- InGaZnO4 in the amorphous phase, O atom (bonded to 1 In, 2 Ga and 1 Zn; 2.75 Å from the defect) at interstitial H (charge -1; as H on metal; nearest metals Ga at 1.6 Å, Ga at 2.6 Å, In at 2.7 Å, Zn at 2.9 Å and Ga at 3.0 Å): LAK on r²SCAN geometries (remark: such values missed their lab check; a learned potential made the glass; usually not the lowest form at this charge) quadrupole coupling C_Q of ¹⁷O 2.18 MHz
- Mg-doped wurtzite ZnO with Mg on 16.7% of cation sites, (0001) film at -3% biaxial strain, one quasi-random Zn40Mg8O48 cell: DFT-PBEsol (remark: the same calculation in r2SCAN+rVV10 missed its lab check) optical permittivity perpendicular to c 4.53, optical permittivity along c 4.73
- gas-phase electron-impact dissociative ionization TiH2F + e⁻ → H⁺ + TiHF + 2e⁻: PBE0-D3(BJ)//ωB97X-D3(BJ) (remark: not checked against measurements) thermochemical threshold energy at 0 K 16.18 eV
- [Cd(H2PO4)(H2O)5]⁺(aq) = [Cd(HPO4)(H2O)5](aq) + H⁺(aq), ligand, in any protonation state: phosphate: LC-ωPBE-D3(BJ)/SMD//B3LYP-D4 with no outer waters and a literature proton hydration energy (remark: the same calculation in ωB97M-V/SMD missed its lab check; the method's mean absolute error on like measurements is 4.1 log units) pKa at 25 °C 8.2
- neutral Ar atom interacting with a neutral I atom in vacuum, lowest electronic state found, relative to the separate atoms: scalar-relativistic ωB97M-V (remark: not checked against measurements) interaction energy (3.25 Å apart) 0.011 eV, interaction energy (3.5 Å apart) -0.020 eV
- neutral O atom interacting with a neutral Au atom in vacuum, lowest electronic state found, relative to the separate atoms: scalar-relativistic ωB97M-V (remark: not checked against measurements) interaction energy (0.2 Å apart) 9866.7 eV, interaction energy (0.25 Å apart) 6105.5 eV, interaction energy (0.3 Å apart) 3950.7 eV, interaction energy (0.35 Å apart) 2644.4 eV, interaction energy (0.4 Å apart) 1839.3 eV, interaction energy (0.45 Å apart) 1319.2 eV
- low quartz (silicon(IV) oxide), Cd on the Si site (CdSi), net spin 4 μB at charge +2 and 3 μB at charge +1, in a metastable form at charge +1: HISS (remark: the same atoms are lower as another defect; the spin is unsure; such values missed their lab check) vertical emission energy if radiative (electron capture at charge +2) 6.79 eV, vertical photoionization energy (hole release from charge +2) 2.19 eV
- amorphous TiO2 surface bearing 4.1 OH groups per nm², reaction Hf(OtBu)4 → Hf(OtBu)3* + OtBu* (Hf(OtBu)4 = tetrakis(tert-butoxo)hafnium), 1.46 nm² cell, gas at 10 Pa: transition-state theory on r²SCAN+rVV10 (remark: this method missed its lab check on sticking probabilities; crowded by its periodic images; one patch of a glass that a learned potential made) log10 of the prefactor of the reaction from the adsorbed state in s⁻¹ (250 °C) 13.4, log10 of the rate constant of the reaction from the adsorbed state in s⁻¹ (250 °C) 9.0
- gaseous Ru(NH2)3⁻, singlet, anion of: triamidoruthenium: r²SCAN-D4//ωB97X-D3(BJ) electronic energy of the triplet relative to the singlet 0.63 eV
- gas-phase dissociative electron attachment e⁻ + SnCl2(PMe3) → SnCl2⁻ + PMe3: r²SCAN-D4//ωB97X-D3(BJ) (remark: not checked against measurements) thermochemical threshold energy at 0 K -0.49 eV
- β-trisilicon tetranitride, H–Si complex (H_i–Si_N), charge +1, spin 1/2, on the N site with 3 Si at a mean 1.74 Å, about Cs symmetry, nucleus: N with 3 Si at 1.68 to 1.73 Å, 3.12 Å from the atom with the most spin: PBEsol on HSE06 geometries (remark: this charge is never the stable one) isotropic ¹⁴N hyperfine coupling a 13.1 MHz, axial ¹⁴N hyperfine coupling b (A∥ = a + 2b) 2.06 MHz, quadrupole coupling eQVzz/h of ¹⁴N -1.85 MHz, net spin on the atom (in its Voronoi cell) 0.046 electrons
- Ga-doped wurtzite Al0.67Sc0.33N with Ga on 50% of cation sites, stress-free, one quasi-random Ga24Sc16Al8N48 cell: r²SCAN+rVV10 static permittivity perpendicular to c (at fixed strain) 10.33, static permittivity along c (at fixed strain) 12.99